First-principles data

According to DFT (r2SCAN), hcp Ru (600 K) (remark: metallic, and in good metals electrons carry most of the heat; the lattice part leaves out scattering by electrons, so may be too high) has a lattice thermal conductivity of 31 W/mK, an isotopically pure lattice thermal conductivity of 40 W/mK, a κ_lat (grain size 100 nm) of 23 W/mK, a thermal diffusivity due to phonons of 10 mm²/s, an isochoric heat capacity Cv of 3.01 MJ/(m³ K) and a heat-capacity-weighted anharmonic phonon linewidth as a percentage of frequency of 0.43.
At the DFT (r2SCAN) level, ordered NaMgAs0.5P0.5 (space group P4mm) (300 K) shows a lattice thermal conductivity of 1.9 W/mK, an isotopically pure lattice thermal conductivity of 2.0 W/mK, a κ_lat (grain size 100 nm) of 1.5 W/mK, a thermal diffusivity due to phonons of 1.1 mm²/s, an isochoric heat capacity Cv of 1.74 MJ/(m³ K) and a heat-capacity-weighted anharmonic phonon linewidth as a percentage of frequency of 5.4.
According to DFT (r2SCAN), MnPF (space group P-1) (300 K) has a lattice thermal conductivity (κ_l) along [100] of 5.9 W/mK, a lattice thermal conductivity along the b axis of 3.9 W/mK and a lattice thermal conductivity κ_l in the c direction of 4.6 W/mK.
At the r2SCAN+rVV10 level, NiIn2Se4 (space group P1) (300 K) shows a lattice thermal conductivity of 2.0 W/mK, an isotopically pure lattice thermal conductivity of 2.0 W/mK, a κ_lat (grain size 100 nm) of 1.4 W/mK, a thermal diffusivity due to phonons of 1.3 mm²/s, an isochoric heat capacity Cv of 1.52 MJ/(m³ K) and a heat-capacity-weighted anharmonic phonon linewidth as a percentage of frequency of 1.6.
At the DFT (r2SCAN) level, Y2HfO5 (space group Pnma) (600 K) shows a lattice thermal conductivity (κ_l) along [100] of 2.3 W/mK, a lattice thermal conductivity along the b axis of 4.7 W/mK and a lattice thermal conductivity κ_l in the c direction of 2.6 W/mK.
According to DFT (r2SCAN), ordered Mg0.25Zn0.75O (space group Pmn21) (600 K) has a lattice thermal conductivity of 12 W/mK, an isotopically pure lattice thermal conductivity of 12 W/mK, a κ_lat (grain size 100 nm) of 7.1 W/mK, a thermal diffusivity due to phonons of 3.6 mm²/s, an isochoric heat capacity Cv of 3.28 MJ/(m³ K) and a heat-capacity-weighted anharmonic phonon linewidth as a percentage of frequency of 2.5.
According to DFT (r2SCAN), Mg2SeS (space group R-3m) (at 300 K) has a lattice thermal conductivity (κ_l) along [100] of 5.6 W/mK, a lattice thermal conductivity along the b axis of 5.6 W/mK and a lattice thermal conductivity κ_l in the c direction of 5.5 W/mK.
At the DFT (r2SCAN) level, CsSi(P2O7)F (space group P21) (300 K) shows a lattice thermal conductivity (κ_l) along [100] of 3.7 W/mK, a lattice thermal conductivity along the b axis of 1.6 W/mK and a lattice thermal conductivity κ_l in the c direction of 0.70 W/mK.